Calculated properties

1. elementary step MoO2(CH3)Cl* + H* → MoO2Cl* + CH4* on Mo(111): rev-vdW-DF2 (remark: this method puts whole depositions too far uphill) ΔE of reaction with adsorbates at infinite separation 0.03 eV
2. loss of N(CH3)3 from surface-bound AlH2(N(CH3)3), giving AlH2* + N(CH3)3*, on Al/Ir-terminated IrAl(110): r²SCAN+rVV10//rev-vdW-DF2 (remark: this method puts whole depositions too far uphill; a bond is so stretched that an adsorbate may be little more than its pieces) ΔE of reaction with adsorbates at infinite separation 0.20 eV
3. clean TiN(100), reaction [C4H9S]* + Mo(C6H6)2 → [C4H9S]Mo(C6H6)* + C6H6 at a full inhibitor layer of butanethiol (bound by BuSH → C4H9S* + ½ H2; 5.6 per nm²), less one molecule per cell,, slab cell with a surface area of 1.78 nm²: optB88-vdW//r²SCAN+rVV10 (remark: not checked against measurements; a structure isn't fully relaxed; other bonds change too; the reference layer relaxed to a lower form) ΔE_rxn (separated reactants → separated products) -0.34 eV
4. CH2C* dissociation into CH2* and C* on Rh(111): rev-vdW-DF2 (remark: not checked against measurements) ΔE of reaction with adsorbates at infinite separation 0.47 eV
5. Co(C2H5)Cl* → CoCl* + C2H5* on Al/Co-terminated CoAl(110): optB88-vdW//rev-vdW-DF2 (remark: this method puts whole depositions too far uphill; the program warned about an electronic state) ΔE of reaction with adsorbates at infinite separation -0.23 eV
6. elementary step CH2NH* + * → CH2N* + H* on Ru(10-11): rev-vdW-DF2 (remark: not checked against measurements) ΔE of reaction with adsorbates at infinite separation -0.27 eV
7. amorphous Si3N4 with 4.3 NH2 and 4.3 NH per nm², reaction N-H* + MoCl5 → N-MoCl4* + HCl at a full inhibitor layer of acetylacetone (enol) (bound by Hacac + NH2* → C5H7O2* + NH3; 3.4 per nm²), less one molecule per cell,, 1.16 nm² cell: optB88-vdW//r²SCAN+rVV10 (remark: not checked against measurements; its edge-sharing tetrahedra may be unusually reactive; one patch of a glass that a learned potential made; the slab has a lower form) ΔE_rxn (separated reactants → separated products) -0.46 eV
8. amorphous InGaZnO4 surface with an OH density of 6.9 nm⁻², etch step *Zn + *OH + HBr(g) → *Zn-Br + H2O(g) (HBr turning OH into H2O, with its Br going to Zn), A = 1.16 nm² per surface cell: HSE06-D3(BJ)//r²SCAN+rVV10 (remark: not checked against measurements; one patch of a glass that a learned potential made; the surface is metastable, as it has a lower form) ΔE_rxn (separated reactants → separated products) -1.13 eV, reaction energy to the adsorbed products, referenced to the separated reactants, excluding desorption -1.28 eV, energy change on desorption of the gaseous product 0.15 eV
9. bare Cu(111), reaction HfCpCl3 → HfCl3* + C5H5* (HfCpCl3 = trichloro(cyclopentadienyl)hafnium) at a full inhibitor layer of aniline (bound by aniline → C6H6N* + ½ H2; 5.4 per nm²), less one molecule per cell,, 1.48 nm² cell: optB88-vdW//r²SCAN+rVV10 (remark: not checked against measurements) energy change of reaction from isolated reactants to adsorbed products 1.57 eV
10. methylated a-SiO2 (SiOCH model) with 2.8 Si-CH3 and 1.4 OH per nm², reaction O-H* + Ru(tmm)(CO)3 → O-Ru(CO)3(tmm·H)* (Ru(tmm)(CO)3 = tricarbonyl(trimethylenemethane)ruthenium), slab cell with a surface area of 1.45 nm²: r²SCAN+rVV10 (remark: not checked against measurements; one patch of a glass that a learned potential made; the slab may have a lower form) energy change of reaction from isolated reactants to adsorbed products -0.82 eV
11. reaction (MeCp)* → cyclo[C(CH2)CHCHCHCH]* + H* on Ir(211): optB88-vdW//rev-vdW-DF2 (remark: not checked against measurements) ΔE of reaction with adsorbates at infinite separation -0.44 eV
12. reaction MoH2Cp2* → MoH2(cyclo[CCHCHCHCH])(Cp)* + H* on Mo/N-terminated β-Mo2N(001): r²SCAN+rVV10//rev-vdW-DF2 (remark: this method puts whole depositions too far uphill) ΔE of reaction with adsorbates at infinite separation -0.24 eV